Computed values

chlorinated monoclinic HfO2(-111), with 2.3 terminal Cl and 6.9 bridging Cl per nm², surface Hf atom (bonded to 4 O and 3 Cl; 2.1 Å below the surface's top heavy atom; one of 3 alike)
functional: PBEsol ΔSCF on r²SCAN+rVV10 geometries
remark: its lab check passed, but had no case like this; less sure for a transition metal in a compound
Hf 4f7/2 CLS relative to the substrate component: 0.14 eV